With ωB97X-D3(BJ), we obtain for gaseous Mn(SiH3)(CO)4⁻ (doublet, anion of: tetracarbonyl(silyl)manganese) a minimum Hirshfeld spin population of an individual coordinated CO of 0.00 and a maximum Hirshfeld spin population on a single CO ligand of 0.15.
With ωB97X-D3(BJ), we obtain for gaseous Co(CF3)(CO)4⁺ (doublet, cation of: tetracarbonyl(trifluoromethyl)cobalt) a minimum Hirshfeld spin population of an individual coordinated CO of 0.00 and a maximum Hirshfeld spin population on a single CO ligand of 0.03.